Relaxed structures from a DFT study of these cases:
- N on As's site with added H near the interface of Al2O3 on As-terminated In0.5Ga0.5As(001)
- N on As's site near the interface of Al2O3 on As-terminated In0.5Ga0.5As(001)

They can include metastable forms and reference structures, such as a clean host or a free molecule. Learned potentials proposed many of the starting structures, and made any amorphous part.

A periodic cell (Al58As55Ga24H5In24NO81, charge -1), relaxed in r2SCAN:
248
Lattice="11.849 0 0 0 11.7451 0 -0.5169 -0.4714 31.2563" pbc="T T T"
As 0.961 0.74 0.236
As 7.942 2.07 0.225
As 4.142 4.7 0.194
As 8.133 7.726 0.265
As 10.662 4.814 0.399
H 5.247 5.728 0.385
As 0.679 6.489 0.487
As 3.495 9.351 0.63
As 9.62 9.688 0.644
In -0.023 2.748 1.583
In 5.813 8.71 1.569
Ga 2.677 11.46 1.615
Ga 8.541 -0.004 1.747
In 5.744 2.938 1.69
Ga 2.641 5.702 1.903
Ga 9.029 5.919 1.869
In 11.713 8.594 1.897
As 4.141 1.291 3.029
As 10.11 1.366 3.122
As 7.418 4.397 3.134
As 4.209 7.175 3.192
As 7.284 10.158 3.224
As 1.448 4.105 3.315
As 1.423 10.118 3.317
As 10.164 7.261 3.527
Ga 8.728 2.803 4.608
Ga 2.887 2.712 4.696
In 5.749 5.709 4.712
Ga 2.84 8.626 4.699
In 11.619 11.604 4.694
In 5.695 11.651 4.666
In 11.755 5.63 4.806
Ga 8.683 8.726 4.79
As 1.466 1.275 6.149
As 7.373 1.323 6.117
As 4.22 4.18 6.188
As 10.071 4.197 6.188
As 1.497 7.165 6.198
As 7.321 7.207 6.194
As 4.17 10.132 6.168
As 10.081 10.146 6.226
In -0.112 2.757 7.644
Ga 2.851 5.681 7.634
Ga 8.714 5.716 7.631
In 5.822 2.747 7.681
In 11.707 8.632 7.662
In 5.758 8.687 7.692
Ga 2.808 11.568 7.658
Ga 8.713 11.599 7.652
As 4.206 1.276 9.132
As 10.123 1.281 9.087
As 1.492 4.242 9.109
As 7.38 4.263 9.138
As 4.176 7.157 9.114
As 10.082 7.159 9.115
As 1.464 10.098 9.133
As 7.381 10.126 9.162
Ga 8.788 2.763 10.537
Ga 2.887 2.796 10.595
In -0.146 5.691 10.566
In 5.755 5.723 10.628
Ga 2.814 8.6 10.607
Ga 8.716 8.599 10.646
In -0.135 11.575 10.596
In 5.793 11.58 10.665
As 1.49 1.343 12.001
As 7.411 1.394 12.05
As 10.211 4.115 12.023
As 10.122 10.098 12.049
As 1.41 7.141 12.062
As 4.247 10.002 12.062
As 4.215 4.248 12.159
As 7.378 7.074 12.154
Ga 2.892 -0.152 13.366
Ga 8.802 -0.086 13.457
Ga 8.756 5.407 13.496
In -0.022 2.752 13.622
Ga 2.736 5.69 13.591
In -0.183 8.595 13.568
In 6.021 2.963 13.664
In 5.774 8.537 13.695
N 7.821 4.043 14.656
As 4.251 1.322 14.825
As 1.411 10.286 14.831
As 9.945 7.039 14.907
As 7.455 10.229 14.89
As 10.202 1.276 15.055
As 3.986 7.137 15.1
As 1.454 4.222 15.229
H 7.238 4.657 15.251
Ga 8.693 2.955 16.069
Ga 2.838 8.953 16.331
In 5.723 -0.176 16.367
Ga 8.731 8.7 16.368
Ga 2.826 2.442 16.526
In 5.642 5.587 16.53
In 11.559 5.78 16.546
In -0.136 11.48 16.658
As 0.76 7.999 17.538
As 6.504 7.992 17.529
H 8.544 0.548 17.61
As 7.38 1.522 17.629
As 2.062 0.523 17.832
As 10.604 9.421 17.941
As 4.691 9.715 17.899
As 4.54 3.395 17.974
As 9.938 4.527 18.223
H 1.073 7.713 18.994
Al 2.918 3.993 19.476
O 9.564 -0.21 19.711
Al -0.232 3.784 19.847
O 1.335 4.725 19.758
O 6.849 5.929 19.831
Al 6.879 7.875 19.908
O -0.043 1.993 19.953
Al 8.609 5.743 19.952
Al 1.535 1.093 20.112
Al 7.46 1.811 20.089
O 6.897 9.638 20.224
O 4.452 0.435 20.329
O 8.739 7.519 20.397
Al 10.368 1.075 20.478
Al 4.486 2.104 20.55
O 9.113 2.366 20.504
Al 8.282 10.708 20.487
Al 5.549 10.872 20.542
O 3.761 5.211 20.576
O 2.627 2.544 20.728
O 6.139 2.867 20.663
O 7.075 0.231 20.813
Al 5.436 5.77 20.869
Al 2.08 5.889 21.056
O 5.407 7.537 21.082
O 1.084 -0.085 21.3
O 2.581 7.568 21.415
O 11.11 3.885 21.588
O 8.719 4.989 21.588
O 0.339 6.427 21.619
Al 9.803 8.287 21.648
O -0.348 8.928 21.853
O 9.094 9.922 21.86
Al 9.303 3.35 22.002
Al 4.108 8.355 21.992
O 4.682 10.077 21.975
O 10.456 0.769 22.266
O 4.409 2.72 22.422
Al 6.156 3.347 22.42
O 6.216 5.16 22.402
Al 1.033 7.885 22.408
Al 0.612 10.43 22.377
O 1.945 4.782 22.497
O 7.778 2.585 22.646
Al 2.675 3.186 22.621
Al 0.151 5.007 22.623
Al 7.898 5.929 22.896
O 9.258 7.196 22.977
O 1.883 9.429 23.053
Al 9.707 10.905 23.191
Al 11.384 1.871 23.32
O 1.212 2.44 23.288
Al 4.762 11.016 23.532
O 5.862 0.774 23.72
O 10.073 3.022 23.668
O 4.073 7.752 23.703
O 11.373 10.771 23.819
O 8.436 0.052 23.997
Al 7.438 1.513 24
O 3.501 0.548 24.085
O 1.209 7.315 24.103
O 7.066 7.09 24.217
O 6.092 3.17 24.293
O 11.413 5.193 24.313
O 6.1 10.036 24.338
Al 4.604 1.98 24.381
O 8.291 4.889 24.37
O 9.029 9.463 24.515
O 3.203 3.313 24.581
Al 8.786 7.741 24.613
Al 2.557 8.591 24.556
Al 5.368 7.208 24.759
O 3.738 10.001 24.827
Al 9.927 4.317 24.882
Al 7.683 10.467 24.93
O -0.063 1.441 25.011
Al 6.652 4.65 25.073
Al 1.518 2.429 25.166
O 5.092 5.503 25.244
Al 0.809 6.068 25.318
Al -0.151 -0.249 25.39
Al 2.995 -0.264 25.641
O 7.878 1.687 25.796
Al 3.583 4.626 25.769
O 2.478 5.928 25.932
O 1.331 10.768 25.931
O 9.551 6.996 25.955
Al 5.286 9.874 25.956
O 4.918 1.988 26.231
O 0.976 3.733 26.205
O 2.429 1.332 26.259
O 5.301 8.114 26.294
O 2.225 8.466 26.32
O 9.841 3.479 26.434
O 10.299 0.054 26.476
Al 9.512 1.685 26.576
O 7.081 10.271 26.572
Al 6.53 2.352 26.738
O 6.798 4.116 26.727
O 0.293 6.711 26.904
O 4.387 11.134 26.858
Al 10.587 7.557 27.229
O 11.136 9.258 27.265
Al 1.128 9.578 27.337
O 3.496 3.872 27.426
Al 3.489 2.052 27.501
Al 2.143 7.005 27.46
Al 1.096 3.675 27.949
Al 5.199 7.638 28.026
Al 10.607 10.834 27.979
O 3.826 6.547 28.243
Al 7.666 10.038 28.235
Al 9.679 3.723 28.281
Al 6.744 4.862 28.322
O 9.364 1.947 28.352
O 6.88 2.047 28.408
O 6.58 6.597 28.408
O 8.375 8.485 28.38
O 0.445 11.146 28.375
O 1.832 2.146 28.596
Al 4.732 11.237 28.62
O 11.342 4.121 28.657
O 8.451 4.925 28.747
O 1.68 5.298 28.692
O 1.763 8.461 28.659
O 9.029 11.128 28.707
O 10.331 6.772 28.826
O 4.696 9.176 28.765
O 4.434 1.357 28.878
Al 3.607 4.903 28.952
O 6.527 11.198 28.987
Al 8.427 6.873 29.083
Al 7.983 0.825 29.181
O 5.41 4.117 29.195
O 2.962 11.05 29.174
Al 1.543 0.476 29.336
Al -0.089 5.745 29.328
Al 3.056 9.287 29.576
Al 5.649 2.372 29.682
H 9.53 9.416 30.47

A periodic cell (Al58As55Ga24H5In24NO81, net moment 1 μB), relaxed in r2SCAN:
248
Lattice="11.849 0 0 0 11.7451 0 -0.5169 -0.4714 31.2563" pbc="T T T"
As 0.88 0.679 0.195
As 4.118 4.674 0.228
As 8.08 7.715 0.233
As 7.96 2.037 0.269
As 10.584 4.754 0.402
H 5.225 5.685 0.482
As 0.606 6.43 0.525
As 3.398 9.284 0.631
As 9.561 9.662 0.644
In 11.744 2.678 1.564
In 5.724 8.673 1.559
Ga 2.577 11.399 1.603
In 5.675 2.865 1.69
Ga 8.94 5.877 1.843
Ga 8.478 11.696 1.753
Ga 2.566 5.648 1.912
In 11.628 8.543 1.901
As 4.036 1.238 3.007
As 10.031 1.316 3.123
As 7.321 4.353 3.119
As 4.116 7.131 3.186
As 7.194 10.117 3.203
As 1.352 4.045 3.294
As 1.325 10.071 3.313
As 10.055 7.217 3.513
Ga 8.621 2.754 4.577
In 5.581 11.594 4.635
Ga 2.772 2.654 4.675
In 5.628 5.644 4.695
Ga 2.732 8.568 4.679
In 11.51 11.542 4.686
In 11.638 5.564 4.768
Ga 8.567 8.677 4.767
As 1.337 1.232 6.124
As 7.248 1.281 6.08
As 4.05 10.083 6.135
As 4.071 4.138 6.17
As 9.944 4.146 6.153
As 1.363 7.111 6.16
As 7.194 7.16 6.16
As 9.948 10.102 6.207
In 5.679 2.7 7.628
In 11.587 2.7 7.609
Ga 2.679 5.626 7.613
Ga 8.572 5.657 7.576
In 11.569 8.57 7.612
Ga 2.671 11.514 7.6
Ga 8.577 11.566 7.618
In 5.625 8.633 7.65
As 4.04 1.239 9.061
As 9.968 1.25 9.073
As 1.284 4.206 9.101
As 7.226 4.22 9.082
As 4.021 7.11 9.06
As 9.94 7.089 9.051
As 1.314 10.056 9.067
As 7.238 10.09 9.116
Ga 2.683 2.721 10.509
Ga 8.617 2.743 10.505
Ga 8.583 8.534 10.541
Ga 2.651 8.558 10.52
In 11.57 11.52 10.539
In 11.459 5.617 10.595
In 5.586 5.664 10.558
In 5.633 11.565 10.577
As 1.301 1.308 11.97
As 7.231 1.359 11.992
As 4.013 4.17 12.04
As 1.245 7.109 11.984
As 7.181 7.082 12.05
As 4.064 10 11.954
As 9.991 9.99 11.953
As 9.865 4.141 12.097
Ga 2.728 -0.193 13.294
Ga 8.647 -0.195 13.283
Ga 2.561 5.621 13.439
In 11.556 2.71 13.535
In 11.503 8.513 13.526
In 5.636 8.601 13.537
In 5.772 2.922 13.57
Ga 8.275 5.427 13.585
N 7.072 4.296 14.749
As 4.141 1.19 14.788
As 9.87 1.214 14.841
As 1.38 10.15 14.791
As 7.335 10.19 14.81
As 9.779 6.947 14.871
As 3.958 7.033 14.869
As 1.228 4.241 15.06
Ga 8.352 3.126 15.761
H 9.566 4.084 15.94
Ga 2.777 2.658 16.217
In 5.702 5.529 16.18
Ga 8.689 8.68 16.237
Ga 2.829 8.768 16.28
In 11.451 11.422 16.345
In 5.718 -0.207 16.401
In 11.369 5.712 16.564
H 8.598 0.719 17.509
As 6.608 7.829 17.468
As 0.679 7.949 17.462
As 1.604 0.937 17.554
As 7.376 1.622 17.572
As 4.588 3.55 17.575
As 10.541 9.436 17.821
As 4.722 9.494 17.813
As 10.085 4.574 18.519
H 0.943 7.687 18.931
Al 3.151 4.038 19.361
O 9.714 -0.092 19.717
O 1.569 4.741 19.793
O 0.108 2.098 19.942
O 7.051 5.957 19.89
Al 7.027 7.882 19.904
Al 1.641 1.122 20.005
Al -0.029 3.91 19.984
Al 7.509 1.874 20.055
Al 8.827 5.828 20.095
O 7.04 9.675 20.111
O 4.572 0.355 20.269
O 2.88 2.475 20.325
Al 10.453 1.271 20.403
Al 8.433 10.753 20.411
O 9.138 2.477 20.537
O 3.964 5.204 20.528
O 8.844 7.623 20.489
Al 5.725 10.868 20.587
O 6.117 2.823 20.701
O 7.209 0.259 20.789
Al 4.532 1.961 20.767
Al 5.607 5.792 20.872
Al 2.279 5.888 21.052
O 5.561 7.565 21.086
O 1.208 -0.074 21.185
O 2.735 7.58 21.393
O 0.498 6.413 21.604
O 8.869 5.038 21.719
O 11.35 3.789 21.788
Al 9.878 8.379 21.769
O -0.235 8.939 21.817
O 9.214 10.057 21.874
Al 4.251 8.366 22.002
O 4.851 10.085 22.003
Al 9.354 3.375 22.11
O 10.567 1.043 22.222
Al 0.736 10.457 22.302
O 6.302 5.152 22.416
Al 1.161 7.91 22.352
O 4.408 2.708 22.469
Al 6.21 3.348 22.469
O 2.149 4.89 22.569
O 7.83 2.585 22.69
Al 0.325 5.079 22.708
Al 2.861 3.384 22.999
Al 7.955 5.957 22.97
O 2.008 9.468 22.997
Al 9.869 11.275 22.97
O 9.323 7.246 23.055
Al -0.347 2.177 23.286
O 1.388 2.551 23.393
Al 4.882 11.015 23.577
O 5.962 0.794 23.727
O 4.172 7.765 23.711
O 11.432 10.854 23.678
O 10.098 3.158 23.794
O 8.567 0.034 24.005
Al 7.546 1.498 24.044
O 3.614 0.554 24.143
O 1.305 7.379 24.069
O 6.116 3.194 24.323
O 7.12 7.104 24.262
O 8.305 4.921 24.44
O -0.288 5.24 24.373
O 6.224 10.059 24.371
Al 4.721 1.948 24.508
Al 2.65 8.636 24.537
O 3.36 3.35 24.735
Al 8.852 7.66 24.735
Al 5.439 7.235 24.813
O 9.122 9.33 24.845
O 3.844 10.009 24.833
O -0.008 1.471 24.931
Al 9.983 4.513 25.025
Al 7.838 10.424 24.97
Al 6.694 4.644 25.147
Al -0.11 -0.226 25.294
Al 1.546 2.385 25.285
O 5.159 5.539 25.327
Al 0.883 6.215 25.336
Al 3.064 -0.288 25.672
O 7.964 1.699 25.818
O 1.366 10.757 25.845
Al 3.674 4.672 25.912
O 9.698 6.725 25.95
O 2.511 5.924 25.969
Al 5.402 9.906 25.994
O 2.51 1.298 26.318
O 5.019 1.936 26.311
O 1.034 3.652 26.33
O 5.376 8.149 26.339
O 2.296 8.469 26.297
O 10.4 0.098 26.456
O 9.898 3.537 26.511
Al 9.611 1.735 26.593
O 7.142 10.347 26.602
Al 6.627 2.322 26.81
O 6.829 4.09 26.79
O 0.361 6.764 26.937
O 4.43 11.099 26.91
O 11.18 9.244 27.243
Al 10.605 7.54 27.256
Al 1.169 9.57 27.295
O 3.589 3.858 27.513
Al 2.198 7.02 27.495
Al 3.557 2.031 27.58
Al 10.692 10.842 27.938
Al 1.144 3.646 28.054
Al 5.244 7.643 28.065
Al 7.767 10.011 28.227
O 3.879 6.534 28.26
O 8.49 8.432 28.264
O 0.543 11.125 28.328
O 9.442 1.934 28.379
Al 9.735 3.719 28.362
Al 6.787 4.857 28.38
O 6.624 6.596 28.42
O 6.968 2.02 28.472
O 1.819 8.477 28.638
O 1.916 2.122 28.669
O 1.729 5.3 28.742
O 9.123 11.101 28.698
Al 4.809 11.204 28.675
O -0.45 4.103 28.752
O 8.495 4.93 28.782
O 4.739 9.164 28.831
O 4.524 1.33 28.929
O 10.388 6.754 28.853
Al 3.658 4.904 29.028
O 6.617 11.142 29.03
Al 8.48 6.859 29.093
Al 8.068 0.785 29.22
O 3.033 11.053 29.243
O 5.48 4.106 29.282
Al 1.591 0.442 29.366
Al -0.033 5.745 29.371
Al 3.083 9.288 29.603
Al 5.728 2.353 29.737
H 9.483 9.416 30.478

A periodic cell (Al58As55Ga24H5In24NO81, net moment 1 μB), relaxed in r2SCAN:
248
Lattice="11.849 0 0 0 11.7451 0 -0.5169 -0.4714 31.2563" pbc="T T T"
As 0.948 0.737 0.231
As 7.941 2.067 0.233
As 4.142 4.706 0.204
As 8.126 7.731 0.266
As 10.656 4.827 0.41
H 5.249 5.732 0.395
As 0.676 6.496 0.5
As 3.482 9.351 0.632
As 9.61 9.694 0.647
In 11.817 2.751 1.576
In 5.802 8.715 1.566
Ga 2.664 11.462 1.614
In 5.734 2.941 1.694
Ga 8.53 -0.001 1.753
Ga 2.634 5.708 1.909
Ga 9.017 5.93 1.875
In 11.703 8.604 1.898
As 4.124 1.299 3.029
As 10.097 1.375 3.122
As 7.403 4.405 3.139
As 4.195 7.185 3.196
As 7.267 10.164 3.225
As 1.433 4.109 3.313
As 1.41 10.127 3.321
As 10.151 7.276 3.531
Ga 8.712 2.813 4.605
Ga 2.867 2.719 4.693
In 5.727 5.715 4.712
Ga 2.824 8.633 4.698
In 11.601 11.613 4.691
In 5.676 11.659 4.66
In 11.738 5.637 4.798
Ga 8.666 8.74 4.786
As 1.444 1.287 6.148
As 7.351 1.335 6.115
As 4.187 4.194 6.191
As 10.052 4.212 6.188
As 1.475 7.173 6.196
As 7.3 7.221 6.189
As 4.15 10.145 6.168
As 10.058 10.162 6.228
In 11.716 2.771 7.636
Ga 2.816 5.692 7.638
Ga 8.689 5.733 7.618
In 11.686 8.645 7.648
Ga 2.784 11.582 7.648
Ga 8.691 11.62 7.647
In 5.795 2.762 7.666
In 5.741 8.702 7.682
As 4.176 1.298 9.124
As 10.095 1.306 9.088
As 1.447 4.261 9.128
As 7.35 4.282 9.124
As 4.152 7.174 9.104
As 10.055 7.18 9.106
As 1.437 10.115 9.125
As 7.358 10.146 9.163
Ga 8.757 2.795 10.521
In -0.163 -0.154 10.579
In 5.761 -0.141 10.648
Ga 2.849 2.805 10.583
In 5.73 5.743 10.608
In 11.633 5.7 10.58
Ga 2.788 8.616 10.582
Ga 8.707 8.627 10.632
As 1.448 1.364 11.998
As 7.4 1.41 12.039
As 1.374 7.16 12.033
As 4.216 10.023 12.043
As 10.108 4.153 12.068
As 4.194 4.265 12.143
As 7.357 7.093 12.134
As 10.099 10.126 12.056
Ga 2.859 -0.137 13.337
Ga 8.785 -0.05 13.464
Ga 2.686 5.694 13.533
In -0.204 8.611 13.547
In -0.088 2.777 13.593
In 5.977 2.939 13.625
Ga 8.644 5.447 13.56
In 5.816 8.61 13.64
As 4.224 1.324 14.808
N 7.61 4.161 14.789
As 1.39 10.31 14.817
As 9.93 7.051 14.915
As 7.447 10.272 14.912
As 3.999 7.172 14.951
As 10.131 1.358 15.075
As 1.398 4.264 15.169
H 7.041 4.792 15.366
Ga 8.595 3.021 16.113
Ga 8.777 8.739 16.342
Ga 2.842 8.953 16.269
In 5.684 -0.158 16.385
Ga 2.783 2.53 16.42
In -0.134 -0.206 16.642
In 11.557 5.811 16.552
In 4.557 6.146 17.314
As 0.793 8.018 17.523
As 6.53 7.978 17.513
H 8.516 0.601 17.608
As 7.333 1.552 17.653
As 2.089 0.599 17.778
As 4.571 3.504 17.773
As 10.638 9.456 17.93
As 4.69 9.687 17.889
As 9.952 4.532 18.214
H 1.116 7.752 18.977
Al 2.998 3.948 19.453
O 9.567 -0.2 19.692
O 1.397 4.672 19.735
Al -0.193 3.77 19.831
O 6.874 5.913 19.826
O -0.021 1.981 19.945
Al 6.904 7.866 19.903
Al 8.634 5.739 19.958
Al 1.559 1.081 20.081
Al 7.449 1.809 20.116
O 6.923 9.63 20.204
O 4.458 0.385 20.31
O 8.762 7.515 20.388
Al 10.377 1.077 20.468
O 9.114 2.368 20.494
Al 8.301 10.706 20.481
Al 5.573 10.836 20.546
O 3.813 5.144 20.592
O 2.716 2.516 20.677
O 6.082 2.829 20.69
O 7.08 0.218 20.819
Al 4.484 1.993 20.764
Al 5.466 5.761 20.874
Al 2.119 5.856 21.028
O 5.441 7.527 21.084
O 1.124 -0.102 21.27
O 2.623 7.533 21.397
O 11.13 3.885 21.565
O 8.737 4.986 21.592
O 0.373 6.411 21.578
Al 9.828 8.281 21.642
O -0.319 8.915 21.834
O 9.121 9.917 21.845
Al 9.325 3.346 21.997
Al 4.132 8.337 21.995
O 4.714 10.058 21.983
O 10.479 0.766 22.25
Al 6.175 3.35 22.448
O 6.236 5.15 22.405
Al 1.068 7.869 22.375
Al 0.645 10.419 22.358
O 4.409 2.68 22.494
O 1.961 4.779 22.492
O 7.79 2.574 22.632
Al 0.163 5.011 22.607
Al 2.696 3.213 22.719
Al 7.92 5.923 22.908
O 9.279 7.193 22.972
O 1.923 9.413 23.022
Al 9.729 10.888 23.188
Al 11.4 1.857 23.32
O 1.231 2.423 23.296
Al 4.787 10.993 23.547
O 5.885 0.764 23.719
O 10.094 3.019 23.656
O 4.095 7.733 23.703
O 11.402 10.763 23.799
O 8.462 0.048 23.99
Al 7.462 1.506 24.002
O 3.528 0.528 24.097
O 1.226 7.31 24.076
O 7.087 7.083 24.216
O 6.116 3.161 24.304
O 11.432 5.187 24.301
O 6.128 10.026 24.347
Al 4.627 1.956 24.413
O 8.309 4.876 24.373
Al 2.576 8.579 24.547
O 9.054 9.463 24.503
O 3.212 3.311 24.6
Al 8.807 7.741 24.61
Al 5.389 7.197 24.766
O 3.761 9.981 24.829
Al 9.951 4.307 24.884
Al 7.71 10.467 24.937
O -0.057 1.42 25.009
Al 6.676 4.64 25.095
Al 1.514 2.403 25.194
O 5.112 5.491 25.252
Al 0.816 6.086 25.304
Al -0.141 -0.273 25.386
Al 3.014 -0.286 25.65
O 7.893 1.673 25.798
Al 3.599 4.623 25.791
O 2.477 5.911 25.925
O 9.566 6.989 25.949
O 1.347 10.75 25.922
Al 5.314 9.86 25.967
O 4.935 1.977 26.244
O 0.972 3.7 26.225
O 2.448 1.312 26.265
O 5.324 8.101 26.3
O 2.235 8.448 26.309
O 9.854 3.465 26.433
O 10.309 0.035 26.472
Al 9.528 1.671 26.581
O 7.109 10.262 26.576
O 6.815 4.1 26.743
Al 6.55 2.336 26.753
O 0.3 6.709 26.891
O 4.407 11.118 26.862
Al 10.593 7.548 27.232
O 11.147 9.249 27.26
Al 1.139 9.562 27.331
O 3.508 3.861 27.436
Al 3.496 2.04 27.518
Al 2.147 6.989 27.46
Al 1.098 3.662 27.965
Al 5.208 7.624 28.034
Al 10.622 10.822 27.981
O 3.835 6.53 28.236
Al 7.686 10.023 28.243
Al 9.689 3.711 28.284
Al 6.754 4.849 28.339
O 9.377 1.934 28.354
O 6.895 2.03 28.42
O 6.589 6.585 28.418
O 8.396 8.469 28.373
O 0.462 11.134 28.368
O 1.847 2.135 28.604
Al 4.746 11.221 28.628
O 11.348 4.106 28.675
O 1.682 5.293 28.694
O 1.774 8.448 28.651
O 9.046 11.116 28.713
O 8.463 4.913 28.754
O 10.344 6.759 28.827
O 4.703 9.162 28.771
O 4.448 1.342 28.885
Al 3.615 4.894 28.963
O 6.542 11.179 28.993
Al 8.439 6.862 29.09
Al 7.997 0.81 29.192
O 5.419 4.101 29.207
O 2.973 11.039 29.175
Al 1.552 0.462 29.341
Al -0.086 5.731 29.347
Al 3.061 9.276 29.577
Al 5.662 2.357 29.692
H 9.519 9.425 30.475

A periodic cell (Al58As55Ga24H5In24NO81, charge -1), relaxed in r2SCAN:
248
Lattice="11.849 0 0 0 11.7451 0 -0.5169 -0.4714 31.2563" pbc="T T T"
As 0.961 0.711 0.236
As 7.955 2.059 0.241
As 4.135 4.667 0.184
As 8.137 7.705 0.264
As 10.652 4.769 0.39
H 5.242 5.689 0.397
As 0.667 6.447 0.489
As 3.499 9.318 0.623
As 9.628 9.663 0.639
In 11.818 2.711 1.583
In 5.817 8.677 1.562
Ga 2.676 11.421 1.612
In 5.741 2.895 1.683
Ga 8.546 11.708 1.742
Ga 2.636 5.658 1.898
Ga 9.024 5.878 1.856
In 11.711 8.553 1.893
As 4.145 1.245 3.018
As 10.114 1.32 3.118
As 7.414 4.357 3.122
As 4.215 7.128 3.176
As 7.295 10.115 3.215
As 1.45 4.057 3.307
As 1.427 10.071 3.307
As 10.163 7.213 3.515
Ga 8.725 2.758 4.588
Ga 2.889 2.658 4.684
In 5.747 5.659 4.704
Ga 2.847 8.573 4.679
In 5.702 11.605 4.651
In 11.625 11.551 4.685
In 11.754 5.582 4.793
Ga 8.689 8.675 4.781
As 1.482 1.212 6.135
As 7.382 1.276 6.096
As 4.183 10.073 6.142
As 4.223 4.121 6.175
As 10.077 4.136 6.165
As 1.508 7.107 6.174
As 7.337 7.143 6.179
As 10.097 10.085 6.212
In -0.108 2.69 7.615
Ga 2.847 5.617 7.616
Ga 8.731 5.648 7.614
In -0.121 8.568 7.647
Ga 2.826 11.497 7.64
Ga 8.733 11.553 7.62
In 5.825 2.684 7.666
In 5.769 8.623 7.661
As 4.225 1.195 9.115
As 10.147 1.212 9.068
As 1.484 4.171 9.085
As 7.39 4.197 9.115
As 4.181 7.096 9.077
As 10.123 7.071 9.091
As 1.49 10.026 9.118
As 7.407 10.066 9.104
Ga 2.867 2.704 10.548
Ga 8.804 2.698 10.505
In -0.135 5.597 10.592
In 5.756 5.664 10.587
Ga 2.84 8.523 10.595
Ga 8.762 8.552 10.561
In -0.103 11.505 10.582
In 5.832 11.492 10.635
As 7.513 1.24 12.006
As 1.502 1.272 12
As 10.199 4.021 12.035
As 7.391 7.075 12.044
As 4.286 9.923 12.044
As 10.171 9.984 12.002
As 4.209 4.151 12.074
As 1.471 7.037 12.064
Ga 2.93 11.516 13.341
Ga 8.677 5.385 13.369
Ga 8.978 -0.166 13.474
In 6.011 2.785 13.459
In -0.144 8.493 13.535
Ga 2.774 5.547 13.588
In -0.105 2.562 13.657
In 5.853 8.502 13.674
N 7.392 4.275 14.427
H 6.695 5.018 14.559
As 4.278 1.263 14.803
As 1.524 10.132 14.8
As 9.933 6.946 14.853
As 7.516 10.196 14.876
As 10.082 1.245 15.125
As 4.163 6.941 15.074
As 1.398 4.136 15.173
Ga 8.852 8.684 16.306
Ga 2.95 8.797 16.292
In 5.833 -0.149 16.37
Ga 2.768 2.402 16.435
Ga 7.578 4.033 16.472
In 11.535 5.719 16.528
In -0.094 11.45 16.482
In 5.599 5.724 17.016
H 8.7 1.167 17.373
As 0.819 7.918 17.49
As 7.326 1.75 17.588
As 6.582 8.09 17.593
As 2.075 0.49 17.798
As 4.426 3.423 17.925
As 10.704 9.403 17.886
As 4.701 9.739 17.87
As 9.892 4.631 18.299
H 1.113 7.609 18.946
Al 2.884 4.038 19.498
O 9.539 -0.155 19.672
O 1.311 4.771 19.786
O -0.058 2.043 19.927
Al -0.266 3.84 19.865
O 6.843 5.98 19.875
Al 8.62 5.825 20.006
Al 6.871 7.937 19.973
Al 1.514 1.123 20.068
Al 7.43 1.882 20.05
O 4.43 0.477 20.326
O 6.876 9.701 20.26
Al 10.341 1.132 20.445
O 9.084 2.418 20.51
O 8.704 7.596 20.461
Al 8.267 10.777 20.48
Al 4.467 2.131 20.613
O 3.753 5.251 20.582
Al 5.54 10.931 20.565
O 2.631 2.586 20.709
O 6.101 2.922 20.674
O 7.057 0.302 20.796
Al 5.423 5.819 20.908
Al 2.061 5.935 21.071
O 5.39 7.586 21.115
O 1.078 -0.041 21.281
O 2.565 7.61 21.427
O 11.105 3.901 21.619
O 8.715 5.041 21.631
O 0.324 6.466 21.643
Al 9.786 8.356 21.692
O -0.358 8.977 21.865
O 9.089 10 21.859
Al 9.284 3.387 22.017
Al 4.082 8.409 22.012
O 4.664 10.129 21.989
O 10.443 0.83 22.245
O 4.391 2.752 22.441
Al 6.144 3.392 22.436
O 6.201 5.203 22.434
Al 1.015 7.929 22.421
Al 0.614 10.48 22.369
O 1.937 4.826 22.513
Al 0.138 5.043 22.642
O 7.759 2.631 22.661
Al 2.665 3.234 22.651
Al 7.893 5.977 22.934
O 9.26 7.245 23.011
O 1.881 9.473 23.055
Al 9.71 10.998 23.17
Al 11.373 1.925 23.314
O 1.207 2.477 23.294
Al 4.755 11.055 23.549
O 5.851 0.813 23.727
O 10.051 3.058 23.688
O 4.058 7.788 23.717
O 11.369 10.834 23.804
O 8.431 0.104 24.002
Al 7.425 1.56 24.015
O 3.492 0.583 24.1
O 1.19 7.368 24.118
O 7.058 7.14 24.231
O 6.075 3.204 24.307
O 11.404 5.227 24.332
O 6.098 10.08 24.346
Al 4.594 2.012 24.403
O 8.275 4.929 24.402
O 9.031 9.508 24.528
O 3.194 3.347 24.594
Al 8.781 7.792 24.641
Al 2.547 8.634 24.568
Al 5.358 7.242 24.768
O 3.735 10.036 24.836
Al 9.915 4.352 24.904
Al 7.685 10.51 24.933
O -0.073 1.479 25.007
Al 6.638 4.678 25.095
Al 1.506 2.455 25.179
O 5.081 5.538 25.259
Al 0.793 6.12 25.33
Al -0.158 -0.211 25.387
Al 2.987 -0.235 25.653
O 7.865 1.718 25.812
Al 3.569 4.66 25.784
O 2.461 5.96 25.938
O 1.321 10.793 25.924
O 9.545 7.03 25.974
Al 5.288 9.908 25.966
O 4.91 2.013 26.247
O 0.972 3.754 26.221
O 2.42 1.359 26.271
O 5.297 8.149 26.301
O 2.224 8.499 26.331
O 10.296 0.089 26.48
O 9.831 3.509 26.452
Al 9.503 1.718 26.587
O 7.083 10.302 26.576
O 6.783 4.139 26.744
Al 6.52 2.376 26.764
O 0.285 6.748 26.922
O 4.382 11.163 26.868
Al 10.574 7.595 27.251
O 11.131 9.292 27.275
Al 1.122 9.61 27.343
O 3.49 3.899 27.435
Al 3.481 2.077 27.517
Al 2.138 7.035 27.471
Al 1.095 3.698 27.961
Al 5.195 7.665 28.031
Al 10.609 10.871 27.984
O 3.823 6.574 28.248
Al 7.67 10.06 28.238
Al 9.677 3.745 28.305
Al 6.741 4.89 28.335
O 9.359 1.969 28.364
O 6.875 2.074 28.433
O 6.576 6.625 28.409
O 8.381 8.506 28.378
O 0.451 11.179 28.369
O 1.832 2.171 28.613
Al 4.732 11.259 28.63
O 11.343 4.146 28.663
O 1.679 5.329 28.696
O 1.756 8.49 28.666
O 9.03 11.149 28.713
O 8.448 4.952 28.754
O 10.33 6.798 28.843
O 4.696 9.203 28.77
O 4.432 1.381 28.889
Al 3.605 4.93 28.961
O 6.527 11.218 28.99
Al 8.425 6.894 29.09
Al 7.979 0.843 29.193
O 5.408 4.145 29.205
O 2.965 11.071 29.189
Al 1.546 0.496 29.349
Al -0.086 5.771 29.327
Al 3.057 9.306 29.582
Al 5.639 2.4 29.704
H 9.54 9.388 30.465
